First-principles data

According to SevenNet-l3i5+D3(BJ) (machine-learned potential), Bi1 La1 O1 Te2 (space group No. 129) has an elastic constant C44 of 9.08 GPa and a Poisson's ratio (Hill average) of 0.348. At the r2SCAN level, As1 In3 N1 Sb1 (space group No. 156) (0.5 GPa) shows a volume of 26 Å³ per atom.